| compound | case | theory | remark | net Bader charge on the In atom involved in the reaction at the transition state [e] | net Bader charge on the O atom involved in the reaction at the transition state [e] | net Bader charge on the C atom involved in the reaction at the transition state [e] | net Bader charge on the F atom involved in the reaction at the transition state [e] |
|---|---|---|---|---|---|---|---|
| clean amorphous InGaZnO₄ surface | etch step COF2(g) → COF (on 1 Ga and 1 O) + F (on 2 Zn) (COF2 breaking its C-F bond), 1.16 nm² cell | r²SCAN+rVV10 | one patch of a glass that a learned potential made; the saddle covers only a later part of the step; charges from the smooth valence density | 1.85 | -1.24 | 2.38 | -0.66 |